Calculated properties

* K₃SbFe₂O₆ (space group C2/m): r²SCAN calculated gap between filled and empty bands at the mesh's k-points, which can be wider than the band gap (0 if under 0.1 eV) 0.83 eV
* titanium nickel silicide TiNiSi₄ (space group R-3m), +1% uniaxial strain along [11-20]: MACE-MPA-0 (machine-learned potential) energy relative to the unstrained cell 0.572 meV/atom, uniaxial stress, positive in tension 1.252 GPa
* SnSi₂O₆ (space group C222), -1.2% uniaxial strain along [010]: MACE-MPA-0 (machine-learned potential) energy relative to the unstrained cell 0.402 meV/atom, uniaxial stress, positive in tension -0.642 GPa
* zirconium telluride ZrTe₂, 2D slab, +1.5% biaxial strain in its plane: PBEsol work function 5.00 eV